DFT results

Calculations on GdAuCu4 (space group F-43m) with hybrid DFT (HSE06) (remark: doubtful) yield a density of states within about 0.2 eV of the Fermi level of 0.387 states/eV per atom and a spin polarisation near the Fermi level of -25.72 %. Calculations on Ag2Ca3In (space group P4/mmm, #123) with HISS yield a volume of 27.4 Å³ per atom. Calculations on 6R-Se2Ta ((0001) in-plane biaxial strain of -0.5%) with BEEF-vdW yield a density of states within about 0.2 eV of the Fermi level of 0.629 states/eV per atom. With DFT (PBEsol), we obtain for V2FeIr9 (space group P4/mmm) (remark: not the ground state) a formation energy of -0.34 eV per atom. With MACE-MPA-0 (machine-learned potential), we obtain for Al6Pt5 (space group Immm, #71) a formation energy of -0.92 eV per atom. Calculations on MnNi6 (space group C2/m) (on the lattice of MnFe6) with DFT (PBEsol) yield a density of states within about 0.2 eV of the Fermi level of 1.522 states/eV per atom, a spin polarisation near the Fermi level of -19.12 % and a largest spin moment on one atom of 2.037 μB. Calculations on As2O6U (space group P-3m1, #164) with hybrid DFT (HSE06) yield a calculated band gap of 2.73 eV. With hybrid DFT (HSE06), we obtain for Ba3CaSe2Te2 (space group Ima2, #46) a density of 4.823 g/cm³, a mean distance to the nearest neighbour of 3.248 Å, a lattice constant a of 9.451 Å, a lattice constant b of 13.35 Å and a lattice constant c of 9.443 Å. Calculations on NPtTi2V (space group P4/mmm, #123) ((110) in-plane biaxial strain of -1%) with DFT (r2SCAN) yield a density of states within about 0.2 eV of the Fermi level of 0.554 states/eV per atom, an energy relative to the unstrained cell of 3.893 meV/atom and a mean in-plane stress, positive in tension of -4.777 GPa. With PET-OMat-S (machine-learned potential), we obtain for CsS8Y5 (space group C2/m, #12) ((001) in-plane biaxial strain of -3.6%) an energy relative to the unstrained cell of 22.28 meV/atom and a mean in-plane stress, positive in tension of -3.704 GPa. Calculations on As3Ga3InSb (space group P3m1, #156) with DFT-LDA yield a formation energy of -0.20 eV per atom. With PET-OMat-S+D3(BJ) (machine-learned potential), we obtain for ordered Rb0.8Li0.2I (space group Immm, #71) a volume of 43.9 Å³ per atom. With hybrid DFT (HSE06), we obtain for Rb2Li2RhO4 (space group C2/m) (on the lattice of K2Li2RhO4) a magnetic moment of 0.11 μB per atom. Calculations on ordered InP0.5Sb0.5 (space group P3m1, #156) with PET-MAD-S 1.6 (machine-learned potential) yield a shear modulus (Hill average) of 23.71 GPa, a Young's modulus (Hill average) of 61.70 GPa, an elastic constant C11 of 83.27 GPa, an elastic constant C12 of 36.35 GPa, an elastic constant C13 of 30.68 GPa and an elastic constant C33 of 104.6 GPa. With optB88-vdW, we obtain for Ba2CdN2 (space group I4/mmm, #139) (remark: doubtful: it includes the strain energy of another functional's geometry) a formation energy of -0.47 eV per atom. Calculations on PbSe6Sn5 (space group C2/m, #12) with DFT (PBEsol) yield a bulk modulus of 55 GPa.